Computed values

Formula	Space group	System	Functional	Remark	Result
Co2Ag3Al3	Cm	(010) surface, 7.2 Å film	GGA-PBEsol	-	electronic density of states near the Fermi level (within about 0.2 eV) 0.652 states/eV per atom; degree of spin polarisation around E_F -26.05 %; largest single-site spin moment (m_max) 1.582 μB
Co4Ni(001) surface	Immm	slab thickness = 12.2 Å	GAM	-	electronic density of states near the Fermi level (within about 0.2 eV) 1.223 states/eV per atom; degree of spin polarisation around E_F -77.76 %; largest single-site spin moment (m_max) 1.895 μB
Rh5Sn(010) surface	Cmmm	slab thickness = 11.6 Å	N12	-	electronic density of states near the Fermi level (within about 0.2 eV) 1.353 states/eV per atom
Y2RuCo	-	film, in (110) orientation,, approx. thickness 7 Å, Fe instead of the outermost Co	GGA-PBEsol	-	electronic density of states near the Fermi level (within about 0.2 eV) 1.407 states/eV per atom; degree of spin polarisation around E_F -59.17 %; largest single-site spin moment (m_max) 2.445 μB
CaAu2AgAl2(11-20) surface	P-3m1	slab thickness = 8.9 Å	rMS-RPBEl	-	electronic density of states near the Fermi level (within about 0.2 eV) 0.417 states/eV per atom
ScPtSn	-	film, in (10-10) orientation,, slab thickness of about 8 Å	GGA-PBEsol	-	electronic density of states near the Fermi level (within about 0.2 eV) 0.848 states/eV per atom
Ti2Cr2C3(10-11) surface	R-3m	slab thickness = 10.1 Å	r²SCAN	-	electronic density of states near the Fermi level (within about 0.2 eV) 0.525 states/eV per atom; degree of spin polarisation around E_F 17.22 %; largest single-site spin moment (m_max) 1.791 μB
Ca5Ag4Zn	P4/mmm	-	DFT-LDA	-	electronic density of states near the Fermi level (within about 0.2 eV) 0.747 states/eV per atom
Ti4CuBi2(101) surface	I4/mcm	slab thickness = 8.7 Å	r²SCAN	-	electronic density of states near the Fermi level (within about 0.2 eV) 1.187 states/eV per atom
PtNi8	I4/mmm	-	r²SCAN	-	electronic density of states near the Fermi level (within about 0.2 eV) 1.240 states/eV per atom; degree of spin polarisation around E_F -77.07 %; largest single-site spin moment (m_max) 0.846 μB
Hf5TaRu6(001) surface	Immm	slab thickness = 13.6 Å	r²SCAN	doubtful	electronic density of states near the Fermi level (within about 0.2 eV) 0.494 states/eV per atom
SrMgAg2In2	P-3m1	-	HSE	-	electronic density of states near the Fermi level (within about 0.2 eV) 0.361 states/eV per atom